Calculated properties

[PBEsol (partly with r2SCAN force constants) + T-matrix and Boltzmann transport] ZnInGaO4 (R3m), vacancy on O's site, ordered model, (1 Ga + 3 Zn)-coordinated O site, neutral, 1e20 defects/cm³, averaged over directions (remark: the same calculation in r2SCAN missed its lab check; the real, disordered material conducts heat much less well; a lower structure may have been missed; this charge state may not be the stable one): lattice thermal conductivity at 200 K = 26.4 W/(m K), lattice thermal conductivity at 400 K = 12.6 W/(m K), lattice thermal conductivity at 600 K = 8.42 W/(m K)
[ωB97M-V//ωB97X-D3(BJ)] gas-phase dissociative ionization e⁻ + SbMe2(SMe) → SbMe(SMe)⁺ + CH3 + 2 e⁻ (remark: not checked against measurements): thermochemical threshold energy at 0 K = 9.44 eV